Calculated properties

formula & symmetry & method & result \\
\hline
Fe$_{3}$Ir$_{13}$ & No. 38 & r²SCAN & majority-minus-minority spin polarisation of the current 0.00 %; minimum plasma energy ħω_p over all directions 3.19 eV; plasma frequency maximized over polarization directions 3.33 eV; ρλ 13.8 10⁻¹⁶ Ω m²; resistivity times electron mean free path along the axis where the product is smallest 13.0 10⁻¹⁶ Ω m²; product of bulk resistivity and mean free path along the least favourable axis 14.9 10⁻¹⁶ Ω m² \\
Ti3Rh5 & Pbam & r²SCAN & majority-minus-minority spin polarisation of the current 0.00 %; minimum plasma energy ħω_p over all directions 2.90 eV; plasma frequency maximized over polarization directions 3.33 eV; ρλ 18.7 10⁻¹⁶ Ω m²; resistivity times electron mean free path along the axis where the product is smallest 15.9 10⁻¹⁶ Ω m²; product of bulk resistivity and mean free path along the least favourable axis 22.8 10⁻¹⁶ Ω m² \\
Heusler Rh$_{2}$CuSn & - & r2SCAN+rVV10 & majority-minus-minority spin polarisation of the current 0.00 %; √⟨v_F²⟩ 6.15 10⁵ m/s; minimum plasma energy ħω_p over all directions 5.18 eV; ρλ 13.3 10⁻¹⁶ Ω m²; resistivity times electron mean free path along the axis where the product is smallest 13.3 10⁻¹⁶ Ω m²; product of bulk resistivity and mean free path along the least favourable axis 13.3 10⁻¹⁶ Ω m² \\
TaRh & No. 123 & r²SCAN & majority-minus-minority spin polarisation of the current 0.00 %; minimum plasma energy ħω_p over all directions 7.41 eV; plasma frequency maximized over polarization directions 7.60 eV; ρλ 6.3 10⁻¹⁶ Ω m²; resistivity times electron mean free path along the axis where the product is smallest 6.2 10⁻¹⁶ Ω m²; product of bulk resistivity and mean free path along the least favourable axis 6.3 10⁻¹⁶ Ω m² \\
MnGaAl & No. 38 & r²SCAN & majority-minus-minority spin polarisation of the current 0.00 %; minimum plasma energy ħω_p over all directions 1.97 eV; plasma frequency maximized over polarization directions 3.88 eV; ρλ 20.0 10⁻¹⁶ Ω m²; resistivity times electron mean free path along the axis where the product is smallest 13.5 10⁻¹⁶ Ω m²; product of bulk resistivity and mean free path along the least favourable axis 44.5 10⁻¹⁶ Ω m² \\
NdPt$_{3}$Cu$_{2}$ & No. 191 & r²SCAN & majority-minus-minority spin polarisation of the current 0.00 %; minimum plasma energy ħω_p over all directions 4.04 eV; plasma frequency maximized over polarization directions 5.21 eV; ρλ 13.9 10⁻¹⁶ Ω m²; resistivity times electron mean free path along the axis where the product is smallest 11.0 10⁻¹⁶ Ω m²; product of bulk resistivity and mean free path along the least favourable axis 16.1 10⁻¹⁶ Ω m² \\
D022 TiAl$_{3}$ & - & r²SCAN & majority-minus-minority spin polarisation of the current 0.00 %; minimum plasma energy ħω_p over all directions 4.14 eV; plasma frequency maximized over polarization directions 4.54 eV; ρλ 14.4 10⁻¹⁶ Ω m²; resistivity times electron mean free path along the axis where the product is smallest 14.1 10⁻¹⁶ Ω m²; product of bulk resistivity and mean free path along the least favourable axis 14.9 10⁻¹⁶ Ω m² \\
cubic Laves phase LaAl$_{2}$ & No. 227 & r²SCAN & majority-minus-minority spin polarisation of the current 0.00 %; minimum plasma energy ħω_p over all directions 3.84 eV; plasma frequency maximized over polarization directions 3.84 eV; ρλ 16.0 10⁻¹⁶ Ω m²; resistivity times electron mean free path along the axis where the product is smallest 16.0 10⁻¹⁶ Ω m²; product of bulk resistivity and mean free path along the least favourable axis 16.0 10⁻¹⁶ Ω m² \\
RbNi2Al9 & P6/mmm & r²SCAN & majority-minus-minority spin polarisation of the current 0.00 %; minimum plasma energy ħω_p over all directions 2.88 eV; plasma frequency maximized over polarization directions 4.80 eV; ρλ 28.1 10⁻¹⁶ Ω m²; resistivity times electron mean free path along the axis where the product is smallest 18.2 10⁻¹⁶ Ω m²; product of bulk resistivity and mean free path along the least favourable axis 38.5 10⁻¹⁶ Ω m² \\
FeCu$_{3}$Al$_{6}$ & No. 156 & r²SCAN & majority-minus-minority spin polarisation of the current 0.00 %; minimum plasma energy ħω_p over all directions 1.83 eV; plasma frequency maximized over polarization directions 4.09 eV; ρλ 22.9 10⁻¹⁶ Ω m²; resistivity times electron mean free path along the axis where the product is smallest 17.3 10⁻¹⁶ Ω m²; product of bulk resistivity and mean free path along the least favourable axis 66.7 10⁻¹⁶ Ω m² \\
SrPd$_{2}$Al$_{9}$ & No. 141 & r²SCAN & majority-minus-minority spin polarisation of the current 0.00 %; minimum plasma energy ħω_p over all directions 2.80 eV; plasma frequency maximized over polarization directions 4.78 eV; ρλ 19.4 10⁻¹⁶ Ω m²; resistivity times electron mean free path along the axis where the product is smallest 12.4 10⁻¹⁶ Ω m²; product of bulk resistivity and mean free path along the least favourable axis 27.0 10⁻¹⁶ Ω m² \\
Rh5Ge3 & Pbam & r²SCAN & majority-minus-minority spin polarisation of the current 0.00 %; minimum plasma energy ħω_p over all directions 1.97 eV; plasma frequency maximized over polarization directions 2.82 eV; ρλ 20.1 10⁻¹⁶ Ω m²; resistivity times electron mean free path along the axis where the product is smallest 16.2 10⁻¹⁶ Ω m²; product of bulk resistivity and mean free path along the least favourable axis 29.5 10⁻¹⁶ Ω m² \\
LiPr3Rh3 & Cmcm & r²SCAN & majority-minus-minority spin polarisation of the current 0.00 %; minimum plasma energy ħω_p over all directions 2.39 eV; plasma frequency maximized over polarization directions 3.30 eV; ρλ 20.5 10⁻¹⁶ Ω m²; resistivity times electron mean free path along the axis where the product is smallest 15.8 10⁻¹⁶ Ω m²; product of bulk resistivity and mean free path along the least favourable axis 29.0 10⁻¹⁶ Ω m² \\
RuIr$_{2}$ & No. 164 & r²SCAN & majority-minus-minority spin polarisation of the current 0.00 %; minimum plasma energy ħω_p over all directions 8.34 eV; plasma frequency maximized over polarization directions 10.07 eV; ρλ 4.2 10⁻¹⁶ Ω m²; resistivity times electron mean free path along the axis where the product is smallest 3.8 10⁻¹⁶ Ω m²; product of bulk resistivity and mean free path along the least favourable axis 5.4 10⁻¹⁶ Ω m² \\
NdCu4Si2 & P42/mnm & r²SCAN & majority-minus-minority spin polarisation of the current 0.00 %; minimum plasma energy ħω_p over all directions 3.44 eV; plasma frequency maximized over polarization directions 4.90 eV; ρλ 17.0 10⁻¹⁶ Ω m²; resistivity times electron mean free path along the axis where the product is smallest 11.7 10⁻¹⁶ Ω m²; product of bulk resistivity and mean free path along the least favourable axis 22.1 10⁻¹⁶ Ω m² \\
Ba$_{2}$Ag$_{5}$Al$_{5}$ & No. 65 & r²SCAN & majority-minus-minority spin polarisation of the current 0.00 %; minimum plasma energy ħω_p over all directions 4.05 eV; plasma frequency maximized over polarization directions 4.51 eV; ρλ 19.1 10⁻¹⁶ Ω m²; resistivity times electron mean free path along the axis where the product is smallest 15.9 10⁻¹⁶ Ω m²; product of bulk resistivity and mean free path along the least favourable axis 22.5 10⁻¹⁶ Ω m² \\